First-principles data

r2SCAN ΔSCF on r2SCAN+rVV10 geometries run on bare cubic TaN(100), distorted, surface Ta atom (bonded to 5 N, and to F of the adsorbate; 0.7 Å below the adsorbate-free surface's top heavy atom) beside intact adsorbed CHF3, coverage 0.65 per nm² (remark: its lab check passed, but had no case like this; the thin slab distorts; the surface is metastable, as it has a lower form; the slab is probably too thin, so it may be 0.4 eV off; its calibration, in a metal, may not carry over) finished: binding energy of the Ta 4f7/2 photoemission line (zero at the Fermi level, calibrated using one measured line) = 23.92 eV
PBEsol on HSE06 geometries run on diamond cubic Si (space group Fd-3m), S on Si's site, charge +1, spin 1/2, about Td symmetry, nucleus: Si with 4 Si at 2.36 Å, 6.59 Å from the atom with the most spin, mean of 12 alike (remark: the isotropic part lacks core polarization) finished: Fermi-contact hyperfine coupling a for silicon-29 = -3.70 MHz, b(²⁹Si) (A∥ = a + 2b) = 0.00 MHz
DFT (r2SCAN) run on amorphous oxide with a metal composition of In:Ga:Zn = 10:1:1, O atom (bonded to 2 In and 1 Zn at 1.90 to 2.14 Å), defect-free, melt-quenched sample 5 (remark: such values missed their lab check; a learned potential made the glass) finished: ¹⁷O QCC (C_Q) = -5.97 MHz, electric-field-gradient (EFG) asymmetry η = 0.60
PBEsol ΔSCF on r2SCAN+rVV10 geometries run on pristine (101) facet of anatase TiO2, C atom (bonded to 2 H, C and S) of intact adsorbed EtSH, θ = 0.86 nm⁻² (remark: its lab check passed, but had no case like this) finished: C 1s core ionization energy (relative to the vacuum level of the surface with no adsorbate, calibrated using one experimental peak) = 291.00 eV